TiCrN2 (P4/mmm, no. 123) | SevenNet-l3i5 (machine-learned potential) | ΔEf: -1.1 eV/atom
Sc4In3AlN8 (Pm, no. 6) | mBJ | electron band mass: 0.61 m_0